| Formula | Symmetry | Method | Result |
|---|---|---|---|
| Zn4Gd8Ba5O21 | I4/m | r²SCAN | calculated smallest direct band-gap energy Eg,dir 3.65 eV |
| SnZnPd4Sc2 | R-3m | r²SCAN | calculated E_gap with SO coupling 0.00 eV |
| Mo2Cu3O9 | P-1 | r²SCAN | stiffness coefficient c45 -13.0 GPa; stiffness coefficient c46 3.1 GPa; stiffness coefficient c56 -0.2 GPa |
| Sn2Co2Ba | C2/c | r²SCAN | cell volume per atom 24.4 Å³/atom |
| AuLaBaTe3 | Pnma | r²SCAN+rVV10 | modulus of the lanthanum nuclear quadrupole coupling e²Qq/h 11.3 MHz; highest ν_NQR(La) 2.17 MHz |
| LaAu2Al3 | C2/m | r²SCAN | density of states at the Fermi level with spin-orbit coupling 0.33 per eV per atom |
| Hg2CdZnS4 | I-42m | GW (G0W0@r²SCAN) | calculated smallest direct band-gap energy Eg,dir 1.42 eV; quasiparticle renormalization factor Z at the VBM 0.75; QP weight at the CBM 0.79; calculated E_gap with SO coupling 1.40 eV; calculated lowest direct energy gap with spin–orbit effects 1.40 eV |
| RhYBa2O6 | Fm-3m | r²SCAN | volume scaling exponent of the magnetic moment 0.08; modulus of hydrostatic compression 147 GPa |
| PuRb2O2Br4 | C2/m | r²SCAN+rVV10 | n-type DOS effective mass 11 mₑ; conduction band effective density of states Nc at room temperature 8.6e+20 cm⁻³; energy difference from the first conduction band to the next with the same spin 0.10 eV; energy separation to the opposite-spin conduction band minimum 0.31 eV; valence-band hole effective mass 1.9 mₑ; DOS effective mass m*_DOS (holes) 1.6 mₑ |
| CrPbCs2Br6 | I4/mmm | r²SCAN+U+rVV10 | absolute local spin moment on Cr including SOC 3.55 Bohr magnetons |
| GaAu3 | Cmcm | r²SCAN | average atomic basin volume of gold from Bader analysis 19.2 Å3; average atomic basin volume of gallium from Bader analysis 12.1 Å3 |
| Al4Mn13Sb2Si2O28 | C2/m | r²SCAN+U | number of 5p electrons per antimony atom in filled states 1.1; antimony 5p band centre (filled states only, valence band top at zero) -6.08 eV; number of 3p electrons per silicon atom in filled states 0.9; silicon 3p band centre (filled states only, valence band top at zero) -5.91 eV; number of 2p electrons per oxygen atom in filled states 5.2; oxygen 2p band centre (filled states only, valence band top at zero) -4.18 eV |